First-principles data

Q: What does r2SCAN give for Pd3PtAg3 in R-3?
A: The plasma frequency ωp is 3.26 eV, the √⟨v_F²⟩ is 3.11 ×10⁵ m/s, the figure of merit ρ0λ is 17.7 ×10⁻¹⁶ Ω m², the ωp,min is 3.02 eV, the maximum plasma energy ħω_p is 3.68 eV and the ρ × λ (best axis) is 13.8 ×10⁻¹⁶ Ω m².

Q: What does r2SCAN give for tetragonal Ga5ZnY in No. 123?
A: The plasma frequency ωp is 6.22 eV, the √⟨v_F²⟩ is 10.1 ×10⁵ m/s, the figure of merit ρ0λ is 14.0 ×10⁻¹⁶ Ω m², the ωp,min is 5.97 eV, the maximum plasma energy ħω_p is 6.34 eV and the ρ × λ (best axis) is 13.5 ×10⁻¹⁶ Ω m².

Q: What does r2SCAN give for orthorhombic AlAg2SrSi in No. 44?
A: The plasma frequency ωp is 4.73 eV, the √⟨v_F²⟩ is 6.89 ×10⁵ m/s, the figure of merit ρ0λ is 16.7 ×10⁻¹⁶ Ω m², the ωp,min is 3.91 eV, the maximum plasma energy ħω_p is 5.59 eV and the ρ × λ (best axis) is 14.2 ×10⁻¹⁶ Ω m².

Q: What does r2SCAN give for rhombohedral AlGaCu6Sr2 in No. 166?
A: The plasma frequency ωp is 3.41 eV, the √⟨v_F²⟩ is 4.42 ×10⁵ m/s, the figure of merit ρ0λ is 19.5 ×10⁻¹⁶ Ω m², the ωp,min is 3.13 eV, the maximum plasma energy ħω_p is 3.54 eV and the ρ × λ (best axis) is 18.6 ×10⁻¹⁶ Ω m².

Task: estimate the r2SCAN result for hexagonal Ru3Zr7 in No. 186.
Answer: plasma frequency ωp 1.91 eV, √⟨v_F²⟩ 1.73 ×10⁵ m/s, figure of merit ρ0λ 25.0 ×10⁻¹⁶ Ω m², ωp,min 1.87 eV, maximum plasma energy ħω_p 1.94 eV and ρ × λ (best axis) 24.6 ×10⁻¹⁶ Ω m²

Task: estimate the r2SCAN result for monoclinic CoCr in No. 8.
Answer: plasma frequency ωp 3.22 eV, √⟨v_F²⟩ 2.03 ×10⁵ m/s, figure of merit ρ0λ 10.5 ×10⁻¹⁶ Ω m², ωp,min 2.71 eV, maximum plasma energy ħω_p 3.56 eV and ρ × λ (best axis) 8.36 ×10⁻¹⁶ Ω m²

Task: estimate the r2SCAN result for trigonal In2Ag2MgBa in No. 164.
Answer: plasma frequency ωp 4.74 eV, √⟨v_F²⟩ 7.20 ×10⁵ m/s, figure of merit ρ0λ 17.0 ×10⁻¹⁶ Ω m², ωp,min 1.96 eV, maximum plasma energy ħω_p 5.64 eV and ρ × λ (best axis) 12.4 ×10⁻¹⁶ Ω m²

Q: What does r2SCAN give for Sc6Pd5Zn in Cmmm?
A: The plasma frequency ωp is 5.16 eV, the √⟨v_F²⟩ is 5.48 ×10⁵ m/s, the figure of merit ρ0λ is 10.6 ×10⁻¹⁶ Ω m², the ωp,min is 5.00 eV, the maximum plasma energy ħω_p is 5.31 eV and the ρ × λ (best axis) is 9.98 ×10⁻¹⁶ Ω m².

Task: estimate the r2SCAN result for hexagonal PdSc6Ge2 in No. 189.
Answer: plasma frequency ωp 2.00 eV, √⟨v_F²⟩ 2.49 ×10⁵ m/s, figure of merit ρ0λ 35.2 ×10⁻¹⁶ Ω m², ωp,min 1.18 eV, maximum plasma energy ħω_p 3.03 eV and ρ × λ (best axis) 16.9 ×10⁻¹⁶ Ω m²

Q: What does r2SCAN give for tetragonal Ni6SiAs in No. 123?
A: The plasma frequency ωp is 2.92 eV, the √⟨v_F²⟩ is 2.78 ×10⁵ m/s, the figure of merit ρ0λ is 17.1 ×10⁻¹⁶ Ω m², the ωp,min is 2.60 eV, the maximum plasma energy ħω_p is 3.07 eV and the ρ × λ (best axis) is 15.2 ×10⁻¹⁶ Ω m².

Task: estimate the r2SCAN result for Sr2CuSn6 in Amm2.
Answer: plasma frequency ωp 4.53 eV, √⟨v_F²⟩ 7.95 ×10⁵ m/s, figure of merit ρ0λ 20.8 ×10⁻¹⁶ Ω m², ωp,min 1.51 eV, maximum plasma energy ħω_p 5.65 eV and ρ × λ (best axis) 13.4 ×10⁻¹⁶ Ω m²

Q: What does r2SCAN+rVV10 give for trigonal Cd2EuAs2 in No. 164?
A: The plasma frequency ωp is 0.63 eV, the √⟨v_F²⟩ is 3.24 ×10⁵ m/s, the figure of merit ρ0λ is 475 ×10⁻¹⁶ Ω m², the ωp,min is 0.27 eV, the maximum plasma energy ħω_p is 0.75 eV and the ρ × λ (best axis) is 361 ×10⁻¹⁶ Ω m².

Q: What does r2SCAN+rVV10 give for monoclinic HfTlH2Cl8 in No. 12?
A: The plasma frequency ωp is 1.78 eV, the √⟨v_F²⟩ is 4.79 ×10⁵ m/s, the figure of merit ρ0λ is 73.9 ×10⁻¹⁶ Ω m², the ωp,min is 0.10 eV, the maximum plasma energy ħω_p is 3.08 eV and the ρ × λ (best axis) is 24.8 ×10⁻¹⁶ Ω m².

Q: What does r2SCAN give for Cu5AgZn6 in Cmmm?
A: The plasma frequency ωp is 8.98 eV, the √⟨v_F²⟩ is 12.9 ×10⁵ m/s, the figure of merit ρ0λ is 8.07 ×10⁻¹⁶ Ω m², the ωp,min is 8.78 eV, the maximum plasma energy ħω_p is 9.18 eV and the ρ × λ (best axis) is 7.67 ×10⁻¹⁶ Ω m².

Q: What does r2SCAN give for SrCaPd2 in Amm2?
A: The plasma frequency ωp is 2.41 eV, the √⟨v_F²⟩ is 4.22 ×10⁵ m/s, the figure of merit ρ0λ is 42.0 ×10⁻¹⁶ Ω m², the ωp,min is 2.17 eV, the maximum plasma energy ħω_p is 2.75 eV and the ρ × λ (best axis) is 30.7 ×10⁻¹⁶ Ω m².

Q: What does r2SCAN+rVV10 give for rhombohedral GeAs3 in No. 166?
A: The plasma frequency ωp is 4.58 eV, the √⟨v_F²⟩ is 8.70 ×10⁵ m/s, the figure of merit ρ0λ is 21.2 ×10⁻¹⁶ Ω m², the ωp,min is 4.43 eV, the maximum plasma energy ħω_p is 4.87 eV and the ρ × λ (best axis) is 18.2 ×10⁻¹⁶ Ω m².

Task: estimate the r2SCAN result for Ir2CoGa in Fm-3m.
Answer: plasma frequency ωp 4.91 eV, √⟨v_F²⟩ 3.16 ×10⁵ m/s, figure of merit ρ0λ 11.6 ×10⁻¹⁶ Ω m² and degree of spin polarization of the current 84 %

Q: What does r2SCAN give for monoclinic Pt8W2V in No. 12?
A: The plasma frequency ωp is 2.24 eV, the √⟨v_F²⟩ is 1.78 ×10⁵ m/s, the figure of merit ρ0λ is 19.7 ×10⁻¹⁶ Ω m², the ωp,min is 1.92 eV, the maximum plasma energy ħω_p is 2.54 eV and the ρ × λ (best axis) is 15.6 ×10⁻¹⁶ Ω m².

Q: What does r2SCAN give for tetragonal Pt4La2P3 in No. 119?
A: The plasma frequency ωp is 2.82 eV, the √⟨v_F²⟩ is 4.47 ×10⁵ m/s, the figure of merit ρ0λ is 33.1 ×10⁻¹⁶ Ω m², the ωp,min is 1.61 eV, the maximum plasma energy ħω_p is 3.26 eV and the ρ × λ (best axis) is 24.9 ×10⁻¹⁶ Ω m².

Task: estimate the r2SCAN result for orthorhombic CoCeSi2 in No. 63.
Answer: plasma frequency ωp 2.72 eV, √⟨v_F²⟩ 2.42 ×10⁵ m/s, figure of merit ρ0λ 17.7 ×10⁻¹⁶ Ω m², ωp,min 1.41 eV, maximum plasma energy ħω_p 3.36 eV and ρ × λ (best axis) 12.1 ×10⁻¹⁶ Ω m²

Task: estimate the r2SCAN result for Mg2TiRh2 in Cmmm.
Answer: plasma frequency ωp 3.57 eV, √⟨v_F²⟩ 5.08 ×10⁵ m/s, figure of merit ρ0λ 22.3 ×10⁻¹⁶ Ω m², ωp,min 2.54 eV, maximum plasma energy ħω_p 4.94 eV and ρ × λ (best axis) 12.1 ×10⁻¹⁶ Ω m²

Q: What does r2SCAN give for tetragonal Nb2Ta3 in No. 139?
A: The plasma frequency ωp is 8.32 eV, the √⟨v_F²⟩ is 6.08 ×10⁵ m/s, the figure of merit ρ0λ is 4.51 ×10⁻¹⁶ Ω m², the ωp,min is 7.84 eV, the maximum plasma energy ħω_p is 8.55 eV and the ρ × λ (best axis) is 4.25 ×10⁻¹⁶ Ω m².

Q: What does r2SCAN give for CrGa2Al8 in C2/m?
A: The plasma frequency ωp is 4.95 eV, the √⟨v_F²⟩ is 6.59 ×10⁵ m/s, the figure of merit ρ0λ is 14.5 ×10⁻¹⁶ Ω m², the ωp,min is 4.06 eV, the maximum plasma energy ħω_p is 5.82 eV and the ρ × λ (best axis) is 11.1 ×10⁻¹⁶ Ω m².

Q: What does r2SCAN+rVV10 give for monoclinic Bi2Ag in No. 12?
A: The plasma frequency ωp is 7.94 eV, the √⟨v_F²⟩ is 12.8 ×10⁵ m/s, the figure of merit ρ0λ is 10.4 ×10⁻¹⁶ Ω m², the ωp,min is 7.20 eV, the maximum plasma energy ħω_p is 8.69 eV and the ρ × λ (best axis) is 8.99 ×10⁻¹⁶ Ω m².

Q: What does r2SCAN give for cubic Ga8Rh4Sc3 in No. 225?
A: The plasma frequency ωp is 3.43 eV, the √⟨v_F²⟩ is 4.61 ×10⁵ m/s and the figure of merit ρ0λ is 20.2 ×10⁻¹⁶ Ω m².

Task: estimate the r2SCAN result for Ca2IrPd3Sn4 in P-4m2.
Answer: plasma frequency ωp 4.44 eV, √⟨v_F²⟩ 6.35 ×10⁵ m/s, figure of merit ρ0λ 16.6 ×10⁻¹⁶ Ω m², ωp,min 1.77 eV, maximum plasma energy ħω_p 5.29 eV and ρ × λ (best axis) 11.6 ×10⁻¹⁶ Ω m²

Task: estimate the r2SCAN result for tetragonal Zr2TeSe in No. 99.
Answer: plasma frequency ωp 1.97 eV, √⟨v_F²⟩ 2.37 ×10⁵ m/s, figure of merit ρ0λ 34.7 ×10⁻¹⁶ Ω m², ωp,min 0.75 eV, maximum plasma energy ħω_p 2.36 eV and ρ × λ (best axis) 24.9 ×10⁻¹⁶ Ω m²

Task: estimate the r2SCAN+U result for cubic Pd4Ni3SrO12 in No. 204.
Answer: plasma frequency ωp 1.51 eV, √⟨v_F²⟩ 1.59 ×10⁵ m/s, figure of merit ρ0λ 44.0 ×10⁻¹⁶ Ω m² and degree of spin polarization of the current 60 %

Q: What does r2SCAN give for tetragonal Mg2YSi2 in No. 123?
A: The plasma frequency ωp is 4.15 eV, the √⟨v_F²⟩ is 6.50 ×10⁵ m/s, the figure of merit ρ0λ is 19.9 ×10⁻¹⁶ Ω m², the ωp,min is 3.11 eV, the maximum plasma energy ħω_p is 4.58 eV and the ρ × λ (best axis) is 16.8 ×10⁻¹⁶ Ω m².

Q: What does r2SCAN give for monoclinic Ag4LiCl7 in No. 8?
A: The plasma frequency ωp is 1.69 eV, the √⟨v_F²⟩ is 2.10 ×10⁵ m/s, the figure of merit ρ0λ is 41.2 ×10⁻¹⁶ Ω m², the ωp,min is 0.26 eV, the maximum plasma energy ħω_p is 2.86 eV and the ρ × λ (best axis) is 15.1 ×10⁻¹⁶ Ω m².

Q: What does r2SCAN give for orthorhombic AlGa2Sc6 in No. 71?
A: The plasma frequency ωp is 1.18 eV, the √⟨v_F²⟩ is 1.53 ×10⁵ m/s, the figure of merit ρ0λ is 59.6 ×10⁻¹⁶ Ω m², the ωp,min is 0.94 eV, the maximum plasma energy ħω_p is 1.46 eV and the ρ × λ (best axis) is 39.8 ×10⁻¹⁶ Ω m².

Task: estimate the r2SCAN result for tetragonal BiPt12Mg3 in No. 123.
Answer: plasma frequency ωp 3.98 eV, √⟨v_F²⟩ 3.61 ×10⁵ m/s, figure of merit ρ0λ 12.5 ×10⁻¹⁶ Ω m², ωp,min 2.91 eV, maximum plasma energy ħω_p 4.42 eV and ρ × λ (best axis) 10.3 ×10⁻¹⁶ Ω m²